DFT results

- NH2/NH-terminated β-Si3N4(0001) (6.0 NH2/nm², 6.0 NH/nm²), etch step (*N)2(*NH)SnF + HF(g) + H2O(g) → (*N)2SnF2···*NH2 + H2O(g) (HF adding across the Sn-N back bond (to *NH), with H2O as the proton's relay; Sn in place of the reacting Si atom), 1.50 nm² cell: transition-state theory on HSE06-D3(BJ)//r²SCAN+rVV10 with a ωB97M-V cluster correction (remark: r2SCAN+rVV10 missed its lab check on barriers; a lower path may exist) log10 of the forward rate constant (s⁻¹) at 25 °C, starting from the adsorbed reactant -5.7, log10 of the forward rate constant (s⁻¹) at 250 °C, starting from the adsorbed reactant 1.7, log10 of the forward rate constant (s⁻¹) at 600 °C, starting from the adsorbed reactant 5.6
- clean Si(001)-(2×1) with a top layer of Ge, reaction Si (adatom) + Ge (top layer) → Si (top layer) + Ge (adatom) (an adatom's exchange into the top layer), 2.36 nm² cell: transition-state theory on HSE06-D3(BJ)//r²SCAN+rVV10 (remark: not checked against measurements) log10 of the rate coefficient for crossing the barrier, in s⁻¹, at 400 °C 7.0, log10 of the rate coefficient for crossing the barrier, in s⁻¹, at 600 °C 8.4, log10 of the rate coefficient for crossing the barrier, in s⁻¹, at 800 °C 9.3, log10 of the rate coefficient for crossing the barrier, in s⁻¹, at 1000 °C 9.9
- clean Si(001)-2×1 with rebonded SB steps, reaction PH3(g) → PH2* + H* (dissociative adsorption) at two neighbouring rebonded atoms at a step's foot (bare Si and bare Si), 4.73 nm² cell: transition-state theory on RPBE//r²SCAN+rVV10 (remark: r2SCAN+rVV10 missed its lab check on barriers; other bonds change too; the steps were kept buckled, though a level form with spins is lower in some methods) base-10 logarithm of the rate constant (s⁻¹) at 400 °C, with the adsorbed state as the initial state 11.2, base-10 logarithm of the rate constant (s⁻¹) at 600 °C, with the adsorbed state as the initial state 11.4, base-10 logarithm of the rate constant (s⁻¹) at 800 °C, with the adsorbed state as the initial state 11.6, base-10 logarithm of the rate constant (s⁻¹) at 1000 °C, with the adsorbed state as the initial state 11.7
- a-SiO2 with 4.1 OH/nm², reaction O-H* + (O)2GaMe* → (O)3Ga* + CH4 (later ligand exchange; following O-H* + GaMe3 → O-GaMe2* + CH4 and then O-H* + O-GaMe2* → (O)2GaMe* + CH4; the grafted Ga is bonded to two O of the surface), 1.45 nm² cell: transition-state theory on HSE06-D3(BJ)//r²SCAN+rVV10 (remark: r2SCAN+rVV10 missed its lab check on barriers; may be largely strain; one patch of a glass that a learned potential made) log10 of the rate coefficient for crossing the barrier, in s⁻¹, at 100 °C -18.4, log10 of the rate coefficient for crossing the barrier, in s⁻¹, at 200 °C -11.9, log10 of the rate coefficient for crossing the barrier, in s⁻¹, at 300 °C -7.7, log10 of the rate coefficient for crossing the barrier, in s⁻¹, at 400 °C -4.8